We ran HSE06-D3(BJ)//r2SCAN+rVV10 on the reaction TiCl4 → TiCl3* + Cl* on amorphous TiO2 with 4.1×10¹⁴ OH/cm² (supercell area of 1.46 nm²) (remark: not checked against measurements; one patch of a glass that a learned potential made) and found that its reaction energy before product desorption, relative to the separated reactants is -1.28 eV. We ran RPBE//rev-vdW-DF2 on the reaction AlHCl2* → AlCl2* + H* on Rh(111) (remark: this method puts whole depositions too far uphill) and found that its reaction energy at infinite separation of the adsorbed species is -0.03 eV. When the reaction [C5H15N2Si]* + Ru(tmm)(CO)3 → [C5H15N2Si]Ru(tmm)(CO)2* + CO (Ru(tmm)(CO)3 = tricarbonyl(trimethylenemethane)ruthenium) at a full inhibitor layer of tris(dimethylamino)(methyl)silane (bound by SiMe(NMe2)3 + H* → SiC5H15N2* + C2H7N; 0.7 per nm²) on methylated a-SiO2 (SiOCH model) with 2.8 Si-CH3 and 1.4 OH per nm² (supercell area of 1.45 nm²) is calculated with r2SCAN+rVV10 (remark: not checked against measurements; one patch of a glass that a learned potential made; the slab may have a lower form), the reaction energy before product desorption, relative to the separated reactants is 0.55 eV and the ΔEr for non-interacting reactants going to non-interacting products is 0.77 eV. We ran rev-vdW-DF2 on the loss of one O atom from adsorbed CH3C(CH3)(O)N to the Cu(111) surface, leaving CH3C(CH3)N* and O* (remark: not checked against measurements) and found that its reaction energy at infinite separation of the adsorbed species is -0.58 eV. We ran rev-vdW-DF2 on the elementary step Mo(CH2CHCH2)* + O* → Mo(CH2CCH2)* + OH* on Mo(321) (remark: this method puts whole depositions too far uphill) and found that its reaction energy at infinite separation of the adsorbed species is 0.63 eV. We ran r2SCAN+rVV10//rev-vdW-DF2 on the reaction CH3CH(CH3)NCH2* → CH3CH(CH3)NCH* + H* on Al/Co-terminated CoAl(110) (remark: not checked against measurements; the slab's lower magnetic state isn't used) and found that its reaction energy at infinite separation of the adsorbed species is -0.55 eV. When the reaction N-H* + Ru(EtCp)2 → N-Ru(EtCp)* + EtCpH (Ru(EtCp)2 = bis(ethylcyclopentadienyl)ruthenium) at a full inhibitor layer of methanesulfonic acid (bound by MeSO3H + NH2* → CH3SO3* + NH3; 3.4 per nm²), less one molecule per cell, on a-Si3N4 slab terminated by NH2 (4.3 nm⁻²) and NH (4.3 nm⁻²) (supercell area of 1.16 nm²) is calculated with HSE06-D3(BJ)//r2SCAN+rVV10 (remark: not checked against measurements; its edge-sharing tetrahedra may be unusually reactive; one patch of a glass that a learned potential made; the separated products may be too high; the slab has a lower form), the ΔEr for non-interacting reactants going to non-interacting products is 2.30 eV. When the surface reaction CCCC(a) → CCC(a) + C(a) over Al-terminated CuAl2(001) (θ phase) is calculated with rev-vdW-DF2 (remark: not checked against measurements; the surface itself rearranges), the reaction energy at infinite separation of the adsorbed species is 0.20 eV. We ran r2SCAN+rVV10//rev-vdW-DF2 on the surface reaction CO(a) → C(a) + O(a) on the Ru(10-15) facet (remark: not checked against measurements) and found that its reaction energy at infinite separation of the adsorbed species is -0.40 eV. When the reaction Ir(cyclo[C(CHCH3)CHCHCHCH])(cod)* → Ir(cod)* + cyclo[C(CHCH3)CHCHCHCH]* on Ir(211) (cod: 1,5-cyclooctadiene) is calculated with rev-vdW-DF2 (remark: this method puts whole depositions too far uphill), the reaction energy at infinite separation of the adsorbed species is -1.27 eV. When the reaction Ti(N(CH3)2)2* → Ti(CH3NCH2)(N(CH3)2)* + H* on Al-terminated Al3Ti(110) is calculated with rev-vdW-DF2 (remark: this method puts whole depositions too far uphill; the program warned about an electronic state), the reaction energy at infinite separation of the adsorbed species is 0.18 eV. We ran r2SCAN+rVV10//rev-vdW-DF2 on the WF* + H* → W* + HF* step on the Si-terminated (112) facet of tetragonal WSi2 (remark: this method puts whole depositions too far uphill) and found that its reaction energy at infinite separation of the adsorbed species is 2.82 eV.